- iron americium iodide FeAmI₆ in C2/m, #12: r²SCAN+U+rVV10 D(EF) with spin-orbit interaction 0.57 per eV per atom
- CH₄LaNaO₇P₂ in P2₁/c, #14: r²SCAN+rVV10 magnitude of CQ(La) 41.6 MHz, highest zero-field quadrupole resonance frequency of the La nuclei 8.89 MHz, Vzz(C) 0.14 ×10²¹ V/m², electric field gradient asymmetry η at the carbon nucleus 0.43
- yttrium tantalum silicide Y₂Ta₃Si₄ in P2₁/c, #14: r2SCAN DOS(EF) 0.42 per eV per atom
- europium copper phosphide EuCu₄P₃ in P4/mmm, #123: r2SCAN magnetic moment on the europium atom 6.70 μB
- Ta-Ir-Zn compound TaIr₂Zn in Pmmm, #47: r2SCAN imaginary part of the dielectric constant due to interband transitions at 3 eV 23, imaginary part of the dielectric constant due to interband transitions at 5 eV 12
- Cr3Fe2Si2 in R3m: r2SCAN bare Drude plasma energy 2.31 eV, minimum principal-axis bare plasma energy ħω_p,min 1.35 eV, lowest plasmon frequency 21.84 eV, solar absorptance at zero transmittance 44 %, daylight transmittance of a 10 nm film 13 %, spectral width of the indefinite-permittivity range 0.00 eV
- ordered AlSBr₀.₅Cl₀.₅ in Cm, #8: r²SCAN+rVV10 electron effective mass along b 0.20 m_0, conduction-band effective mass at 10° from the c axis 1.9 m_0, electron eff. mass (10° off the (100) normal) 11 m_0
- NaAg₂ICl₈ in P2/m, #10: r²SCAN+rVV10 Ag–Cl nearest-neighbor distance 2.47 angstrom, I–Cl nearest-neighbor distance 2.52 angstrom, Na–Cl nearest-neighbor distance 2.65 angstrom
- FrRbTeF₆ in P3, #143: r2SCAN heat of formation -2.63 eV atom⁻¹
- La3IrSn3 in C2/m: r2SCAN D(EF) with spin-orbit interaction 0.61 per eV per atom
- yttrium manganese selenide YMn₂Se₄ in Cmcm, #63: r2SCAN heat of formation -1.30 eV atom⁻¹
- barium magnesium fluoride BaMg₂F₈ in C2/m, #12: r2SCAN computed smallest direct gap 2.20 eV
- calcium gallium phosphide Ca₁₁GaP₉ in Iba2, #45: r²SCAN shifted to the HSE06 gap RI (long-wavelength limit) 2.91, optical dielectric constant 8.49, real part of the complex refractive index at 589 nm 3.42, long-wavelength Δn 0.060, birefringence (λ = 589 nm) 0.071, direct optical absorption onset E_onset at 1 μm⁻¹ 2.36 eV
- BiTiSbO₆ in P3̄1c, #163: r2SCAN conduction-band effective mass 0.73 m_0
- sodium nickel oxide Na₂Ni₂O₅ in P1, #1: r²SCAN+U heat of formation -1.15 eV atom⁻¹
- Ir-Cu-Zn compound IrCu₂Zn₂ in C2/c, #15: r2SCAN Cu–Zn nearest-neighbor distance 2.58 angstrom, Ir–Zn nearest-neighbor distance 2.59 angstrom
- titanium gallium tin nitride Ti₄GaSnN₂ in P6̄m2, #187: r2SCAN mean atoms-in-molecules (AIM) charge on Ti 1.44 e, mean atoms-in-molecules (AIM) charge on Ga -1.01 e, mean atoms-in-molecules (AIM) charge on Sn -0.92 e, mean atoms-in-molecules (AIM) charge on N -1.92 e
- NaI·H2O in Pmma: HSE06 computed bandgap 4.75 eV
- Ba2AgGe3 in Fddd: r2SCAN V/N 28.1 Å³ per atom
- Y-Au-Al compound Y₃Au₇Al₄ in C2/m, #12: r2SCAN D(EF) with spin-orbit interaction 0.43 per eV per atom
- MgNbRh2 in Fm-3m: r2SCAN mean atoms-in-molecules (AIM) charge on Mg 1.59 e, mean atoms-in-molecules (AIM) charge on Nb 1.27 e, mean atoms-in-molecules (AIM) charge on Rh -1.43 e
- zirconium nickel rhodium boride Zr₂Ni₂Rh₄B in I4/mmm, #139: r2SCAN Ni–B nearest-neighbor distance 1.97 angstrom, Rh–B nearest-neighbor distance 2.06 angstrom, Zr–Rh nearest-neighbor distance 2.77 angstrom
- NbSbO₅ in C2/c, #15: r2SCAN mean atoms-in-molecules (AIM) charge on Nb 2.92 e, mean atoms-in-molecules (AIM) charge on Sb 3.19 e, mean atoms-in-molecules (AIM) charge on O -1.22 e
- SrPtPoO₆ in P312, #149: r2SCAN Vzz(Sr) -5.38 ×10²¹ V/m², electric field gradient asymmetry η at the strontium nucleus 0.00, magnitude of CQ(Sr) 39.7 MHz, highest zero-field quadrupole resonance frequency of the Sr nuclei 6.61 MHz, Vzz(Po) 20.6 ×10²¹ V/m², electric field gradient asymmetry η at the polonium nucleus 0.00
- TlIO₄ in I4₁/a, #88: r2SCAN stiffness matrix element C16 -5.2 GPa
- La-Ir-Ga compound LaIrGa₄ in Cmcm, #63: r2SCAN N_5d(EF) of La in states/(eV·La atom) 0.36, N_4f(EF) of La in states/(eV·La atom) 0.091, N_5d(EF) of Ir in states/(eV·Ir atom) 0.30, N_4s(EF) of Ga in states/(eV·Ga atom) 0.042, N_4p(EF) of Ga in states/(eV·Ga atom) 0.21
- palladium gold antimonide Pd₆AuSb₂ in C2/m, #12: r2SCAN Vzz(Sb) 9.22 ×10²¹ V/m², electric field gradient asymmetry η at the antimony nucleus 0.15, magnitude of CQ(Sb) 121 MHz, highest zero-field quadrupole resonance frequency of the Sb nuclei 36.1 MHz
- barium silver manganese bromide BaAg₂MnBr₈ in P1̄, #2: r²SCAN+U+rVV10 net magnetic moment μ 0.00 μB/atom
- Co3B7O13I in R3c: r²SCAN+U 5p orbital population per I atom (occupied states) 5.5, band center ε_5p − E_VBM of occupied I states -1.41 eV
- ZrPd8Sn2 in C2/m: r2SCAN 5p orbital population per Sn atom (occupied states) 2.6, normalized first moment of the occupied Sn 5p projected density of states about EF -3.86 eV
- magnesium scandium zirconium nitride MgScZr₂N₄ in Imma, #74: r2SCAN (remark: metallic, and in good metals electrons carry most of the heat) Pugh ratio (K/G) 1.35, P-wave velocity VP 8.79 km/s, transverse sound velocity 5.36 km/s, Debye-averaged speed of sound 5.92 km/s, ΘD 780 K, theoretical minimum κL 2.1 W m-1 K-1
- ordered Mg₂Sn₀.₅Ge₀.₅ in R3̄m, #166: r2SCAN Pugh ratio (K/G) 1.22, P-wave velocity VP 5.58 km/s, transverse sound velocity 3.49 km/s, Debye-averaged speed of sound 3.85 km/s, ΘD 399 K, theoretical minimum κL 0.85 W m-1 K-1